{"compound": "Y4Po3Te", "space_group": "Pm-3m, No. 221", "method": "r2SCAN", "atomic volume [Å^3/atom]": 31.2}
{"compound": "alpha-sodium aluminum hydride", "system": "neutral Al-on-Na antisite defect (Al_Na), periodic cell with 60 atoms", "method": "r2SCAN", "average outward relaxation of the first-neighbor shell around the defect [Å]": 0.002, "max. displacement of host atoms [Å]": 0.082}
{"compound": "Mo2WMn6Si3", "space_group": "C2/m", "method": "r2SCAN", "average distance from W to its 8 nearest neighbors [Å]": 2.492, "average distance from Mo to its 8 nearest neighbors [Å]": 2.491}
{"compound": "(110) LaTa2Ru3 surface", "space_group": "P4/mmm, No. 123", "system": "4.4-Å-thick slab", "method": "r2SCAN", "⟨dNN⟩ [Å]": 2.614, "slab thickness between the outermost nuclei [Å]": 2.893, "shortest interatomic distance [Å]": 2.451}
{"compound": "Hf4AuGeN2", "space_group": "P-6m2, No. 187", "system": "Ga dopant on an Au site (Ga_Au), substitution level 1/4", "method": "PET-OMAD-S (machine-learned potential)", "substitutional energy [eV]": 0.08}
{"compound": "Nb2Cr3C2", "space_group": "C2/m", "method": "PET-OMat-S (machine-learned potential)", "Debye temperature from elastic wave velocities [K]": 570.1}
{"compound": "In6NP4As", "space_group": "R3, No. 146", "method": "PBEsol", "atomic volume [Å^3/atom]": 23.7}
{"compound": "Co3Ga", "space_group": "Fm-3m, No. 225", "system": "Ni dopant on a Co site (Ni_Co) (next to 8 Co), substitution level 1/24", "method": "GAM", "remark": "doubtful: it includes the strain energy of another functional's geometry", "substitutional energy [eV]": 0.03}
{"compound": "akimotoite (magnesium metasilicate)", "space_group": "R-3, No. 148", "system": "Au dopant on a Si site (Au_Si), dopant: Au, 12.5%", "method": "DD-r²SCANH", "remark": "doubtful", "computed maximum gap around the Fermi energy [eV]": 4.146, "expt.": "undoped MgSiO3 (enstatite, Pbca): band gap 8.8 eV (300 K, normal-incidence specular reflectance)"}
{"compound": "SrLa2", "space_group": "I4/mmm, No. 139", "method": "HSE06", "computed electronic band gap [eV]": 0.00}
{"compound": "Ti4TaV3Si8", "space_group": "Pmm2, No. 25", "method": "PBEsol", "electronic density of states near the Fermi level (within about 0.4 eV) [states/eV per atom]": 0.625}
{"compound": "YAg2Si2", "space_group": "I4/mmm, No. 139", "system": "Sr dopant on an Y site (Sr_Y), substitution level 1/5", "method": "r2SCAN", "lattice constant a [Å]": 4.172, "lattice parameter c [Å]": 10.75, "average bond length at the dopant site (16 nearest neighbors) [Å]": 3.304, "lattice volume change on a per-atom basis [%]": 1.787}
{"compound": "(0001) Sc4HfAl2 surface", "space_group": "R-3m, No. 166", "system": "14.5-Å-thick slab", "method": "r²SCAN+SOC", "electronic density of states near the Fermi level (within about 0.2 eV) [states/eV per atom]": 1.157}
{"compound": "Ti3SiO", "space_group": "Cmcm, No. 63", "method": "HSE12s", "electronic density of states near the Fermi level (within about 0.4 eV) [states/eV per atom]": 0.303}
{"compound": "V3Cr", "space_group": "P4/mmm", "system": "Fe substituting for Cr, 1 in 8", "method": "HSE06", "substitutional energy [eV]": -0.73}
{"compound": "In3Ga2AlAs6", "space_group": "Pm", "system": "neutral In vacancy (site 1 of 3), 24-atom cell, from the pure elements", "method": "PBEsol", "remark": "doubtful", "energy of formation [eV]": 2.86}